Simulation summary

At the GW (G0W0@r2SCAN) level, ZrTiSe2H2Br2 (R3m) shows a calculated band gap of 2.37 eV. According to HSE06, AuCuIn2O2Se2 (P-4m2) (lattice fixed to that of AuCuBi2O2Se2) has a calculated band gap of 0.00 eV.